1. TiMo5 (11-1) [C2/m, no. 12]: DFT-r2SCAN surface energy 3.23 J/m2
2. In7GaP8 (331) [F-43m, no. 216]: r2SCAN+rVV10 (remark: may be polar) surface energy 1.04 J/m2